According to DFT (r2SCAN), an O atom (bonded to 2 Ga and 1 Zn; 2.83 Å from the defect) at an O vacancy holding one H (charge -1; as H on metal; the missing O was bonded to 2 Ga and 1 Zn; nearest metals Ga at 1.8 Å, Ga at 1.9 Å, Zn at 2.4 Å, Zn at 3.1 Å and Zn at 3.3 Å) in a-InGaZnO4 at a low density of 5.24 g/cm³ (remark: such values missed their lab check; a learned potential made the glass; metals trap two of the electrons, and in HSE06 such forms are almost never as stable as charge +1) has a C_Q (e²qQ/h) of ¹⁷O of 4.51 MHz and an asymmetry parameter η of the electric field gradient tensor of 0.59.